1. a regular O atom near the interface of amorphous SiO2 on amorphous InGaZnO4 (model 2), 0.5 Å into the amorphous InGaZnO4 from interface 1, total charge +1, reaction: O-H → H on another O, sought towards the channel's middle: r2SCAN (remark: one path at one site in one model; may include a change elsewhere in the stack; only H's modes are counted; not checked against measurements) ΔZPE of the forward barrier for H -0.133 eV, forward-barrier shift from zero-point motion with deuterium -0.094 eV, ΔE_ZPE,rev (H) -0.144 eV, zero-point energy correction to the reverse barrier for deuterium -0.102 eV, zero-point energy contribution to ΔE of reaction, with hydrogen 0.010 eV, ΔZPE of reaction for D 0.007 eV
2. the gas-phase reaction WFCl5 → WFCl4 + Cl: a collision-limit estimate on PBE0-D3(BJ) (remark: not checked against measurements) log10 k∞ (s⁻¹), upper bound, 200 °C -6.8, log10 k∞ (s⁻¹), upper bound, 300 °C -2.6, log10 k∞ (s⁻¹), upper bound, 400 °C 0.4
3. amorphous-phase InGaZnO4, Zn atom (with a share of the trapped electrons; neighbours O at 1.94, 2.03 and 2.13 Å; nearest metal Zn at 2.48 Å; 6.02 Å from the defect) at interstitial H (charge -1; as a hydroxyl; nearest metals Zn at 2.3 Å, In at 2.4 Å, Zn at 2.4 Å, Zn at 2.5 Å and Zn at 2.8 Å): HSE06 ΔSCF on r2SCAN geometries (remark: not checked against measurements; a learned potential made the glass; it may ionize in a larger cell; metals trap two of the electrons, and in HSE06 such forms are almost never as stable as charge +1; includes a lasting rearrangement of the glass; without the cell's charged background, about 0.2 eV higher per unit of positive charge) Zn 2p XPS binding energy shift vs. the mean over Zn atoms in the defect-free film -1.06 eV
4. wurtzite AlN (P6_3mc, #186), vacancy-mediated Si diffusion on the Al sublattice, path: the lowest for long-range travel within one plane, charge -2: PBEsol (remark: a rival form or path lies close; not checked against measurements) ΔVm (> 0 if the migration barrier rises under compression) -4.5 Å3, dE_m/dε for in-plane biaxial strain, (001) plane (ε > 0 in tension) 100 meV/%, minimum strain derivative of the migration barrier over orientations, uniaxial stress along [100] (tensile strain positive) -12 meV/%, largest (most positive) strain coefficient of the migration energy among orientations, under uniaxial tension along [100] 130 meV/%
5. BF(NH3) + F⁻ channel of DEA to gaseous BF2(NH3): PBE0-D3(BJ)//ωB97X-D3(BJ) (remark: not checked against measurements; a ligand is only loosely held, with no true bond) 0 K thermochemical limit for the reaction 2.59 eV
6. Ru(0001) slab with an ordered (2×2) overlayer of O adatoms in threefold hcp positions (¼ monolayer), surface Ru atom (bonded to H, O and 9 Ru, and to B of the adsorbate; 1.0 Å below the adsorbate-free surface's top heavy atom) beside intact adsorbed BH3, θ = 0.99 nm⁻²: RPBE ΔSCF on r2SCAN+rVV10 geometries (remark: its lab check passed, but had no case like this; at best metastable, as a reacted form is lower) Ru 3d5/2 XPS peak position on a Fermi-referenced binding-energy scale calibrated with one measured line 280.24 eV, Ru 3d5/2 CLS relative to the substrate component 0.25 eV
7. H/Si(001)-(2×1) with one subsurface Ga atom under the active site, reaction H* + H* → H2(g) (recombinative desorption) at the two atoms of one dimer (Si-H and Si-H), 2.36 nm² surface cell: r2SCAN+rVV10 (remark: not checked against measurements) reaction energy to the separated products 1.43 eV, reaction energy to the adsorbed products, before desorption 1.40 eV, desorption energy of the gas-phase product 0.04 eV
8. amorphous indium gallium zinc oxide with an atomic ratio of In:Ga:Zn = 1:1:2, O atom (bonded to 2 In and 1 Zn; to 2 In, 1 Ga and 1 Zn without the defect; 3.92 Å from the defect) at interstitial H (charge -1; as a hydroxyl; nearest metals Ga at 2.3 Å, Zn at 2.4 Å, Zn at 2.5 Å, Zn at 2.5 Å and In at 3.1 Å): LAK on r2SCAN geometries (remark: such values missed their lab check; a learned potential made the glass; it may ionize in a larger cell; metals trap two of the electrons, and in HSE06 such forms are almost never as stable as charge +1) ¹⁷O quadrupolar coupling constant C_Q 4.17 MHz
9. atomic hydrogen (one atom) on free-standing single-layer graphene with one V_C defect: r2SCAN+rVV10 (remark: r2SCAN+rVV10 missed the one such barrier measured) ΔE from the free atom to the saddle point for through-sheet diffusion -3.70 eV, energy relative to ½ H2 (at the transition state for passing through) -1.37 eV, energy relative to an adatom on the pristine sheet (at the transition state for passing through) -2.85 eV
10. B/P co-doped amorphous silica (3 B and 2 P per 14 Si, Si28B6P4O75 supercell), reaction P=O + HF → P(F)-OH of one molecule with one P=O bond, at one 1.45 Å bond picked as typical, with the attacked P bonded to O at 1.45, O at 1.57, O at 1.57 and O at 1.58 Å, and the double bond's O to P at 1.45 Å, the 1st of 2 such: rev-vdW-DF2 on r2SCAN+rVV10 geometries (remark: barely checked against measurements; the glass is a bond-switching model; probably about 0.2 eV too low, to judge by coupled cluster on molecules) saddle-point energy (isolated molecule + pristine glass taken as zero) 0.33 eV, barrier height from the molecule's lowest-energy configuration adjacent to the bond 0.92 eV
11. self-trapped holes (a peroxide at charge +2) in amorphous In2O3, on atoms within a few Å of an O site at the top of the valence band, originally bonded to In at 2.06 Å, In at 2.10 Å, In at 2.12 Å: DD-PBE0 (remark: a learned potential made the glass; not checked against measurements, and a related check on crystals missed; a single hole may be bound too weakly; one site in one model; includes a lasting rearrangement of the glass) transition level ε(2+/+) measured down from the CBM 1.29 eV, transition level ε(+/0) measured down from the CBM 1.30 eV, transition level ε(2+/+) measured from the VBM 1.21 eV, transition level ε(+/0) measured from the VBM 1.20 eV
12. reaction Mo(N(CH3)2)4(g) + 4 CH3OH(g) → Mo(s) + 4 HCN(g) + 4 CO(g) + 12 H2(g) + 4 CH3(g): optB88-vdW//rev-vdW-DF2 (remark: this method missed its lab check, putting depositions too far uphill) reaction energy (electronic) 19.13 eV, ΔG_rxn (200 °C, each gas at 1 bar) 3.18 eV, ΔG_rxn (300 °C, each gas at 1 bar) 0.57 eV, ΔG_rxn (400 °C, each gas at 1 bar) -2.06 eV
13. a-SiO2 functionalized with OH at 4.1 groups/nm², W atom (in F4W; bonded to 4 F, and to 2 O of the surface) of the adsorbed product of the step O-H* + O-WF5* → (O)2WF4* + HF (earlier: WF6 binds at O-H and loses F as HF), θ = 0.69 nm⁻²: r2SCAN on r2SCAN+rVV10 geometries (remark: one small patch, and a learned potential made the glass; the surface is metastable, as it has a lower form; the product may have lower forms) ground-state q_Bader(W) 3.32 e
14. a single Mo adatom on Ta(110) with Pd in a quarter of its top layer: transition-state theory on r2SCAN+rVV10 (remark: not checked against measurements; the added element's arrangement is assumed; the prefactor is assumed, and may be tenfold off) exchange rate per path with a surface atom at 25 °C 3.7e-06 s⁻¹, exchange rate per path with a surface atom at 100 °C 0.017 s⁻¹, exchange rate per path with a surface atom at 250 °C 250 s⁻¹, exchange rate per path with a surface atom at 400 °C 51000 s⁻¹
15. the reaction Ta(CH3O)5* + H* → Ta(CH3O)4* + CH3OH* on Al-terminated Al3Ta(110): rev-vdW-DF2 (remark: this method missed its lab check) E_act vs. separately adsorbed reactants 1.67 eV
16. aqueous acid–base equilibrium C10H9N2⁺ ⇌ H⁺ + C10H8N2, ligand, in any protonation state: 2,2′-bipyridine: r2SCAN-D4/SMD//B3LYP-D4 with 12 explicit outer waters (remark: the method's mean absolute error on like measurements is 2.0 log units; a structure keeps a stray imaginary mode) pKa (25 °C) 3.5
17. two-step thermal ALD of PtSi on the Si termination of PtSi(011) (axis convention b < a < c) with the Pt(acac)2 half-cycle followed by the Si3H8 half-cycle, doses: 10 Pa for 2 s then 100 Pa for 10 s, with 5 s purges, acac: acetylacetonate: a mean-field microkinetic model on RPBE//rev-vdW-DF2 (worse than guessing on published processes) (remark: this model missed its lab check; the model has no sink for the precursor's carbon, so any that stays limits growth; saturation is unsure, as dense layers rebuild the surface; no growth of PtSi; that may be false, as this functional puts deposition too far uphill) net Pt growth per cycle at 400 °C 0.00 atoms/nm², net Si growth per cycle at 400 °C 0.00 atoms/nm²
18. B1 MgO, substitutional B impurity at the Mg site complexed with the H interstitial, charge +2, Cs symmetry, atom: the defect's B, with 3 O and 3 Mg as neighbours: r2SCAN single-atom spring constant k_max along the stiffest direction with all other atoms clamped 44.2 eV/Å², middle eigenvalue of the on-site force-constant matrix with all other atoms held fixed 41.2 eV/Å², on-site force constant along the softest direction (all other atoms fixed) 17.8 eV/Å²
19. Ga (single atom) / free-standing pristine 1L InSe, where the adatom comes to rest: r2SCAN+rVV10 electrons lost by Ga according to Bader charge analysis 0.61 e, nearest-neighbour Ga–Se distance 2.88 Å
20. amorphous indium gallium zinc oxide with an atomic ratio of In:Ga:Zn = 4:2:3, Zn atom (neighbours O at 1.96, 2.01, 2.09, 2.12 and 2.16 Å; nearest metal Zn at 2.92 Å), defect-free quenched configuration #4: HSE06 ΔSCF on r2SCAN geometries (remark: not checked against measurements; a learned potential made the glass) Zn 2p XPS binding energy shift vs. the mean over Zn atoms in the defect-free film -0.23 eV
21. AsNbSi (P4/nmm, #129), r2SCAN-relaxed structure: r2SCAN with spin–orbit coupling + Boltzmann transport with a constant relaxation time (remark: the same calculation in r2SCAN missed its lab check on Hall coefficients for a constant mean free path; the mean Hall coefficient's sign depends on the scattering that is assumed) 295 K ordinary Hall coeff. (low field, B along a, − for electrons, + for holes) -13.7 ×10⁻¹⁰ m³/C, low-field ordinary RH (295 K, H ∥ c) -27.9 ×10⁻¹⁰ m³/C, ordinary RH at 295 K (low-field limit, directional average, negative if electron-like) -18.4 ×10⁻¹⁰ m³/C
22. AlCo (Pm-3m, #221), interstitial C (C_i) diffusion: RPBE on rescaled r2SCAN geometries (remark: not checked against measurements; run without spin, though r2SCAN would give the crystal moments) classical energy barrier to three-dimensional migration (no ZPE) 0.62 eV, migration energy Em for three-dimensional diffusion including r2SCAN ZPE 0.58 eV
23. wurtzite GaN with B on 16.7% of the cation sites, (0001) film at -2% biaxial strain, one quasi-random Ga40B8N48 cell: r2SCAN+rVV10 (remark: not checked against measurements) cell length a 3.009 Å, lattice constant c 5.091 Å
24. β-ZrF4 (100) facet, reaction Zr(acac)* + 3 F* → Zr vacancy + ZrF3(acac)(g) at a top Zr atom (originally bonded to 6 F), 1.54 nm² surface cell: HSE06-D3(BJ)//r2SCAN+rVV10 (remark: not checked against measurements) energy to desorb the etch product 3.96 eV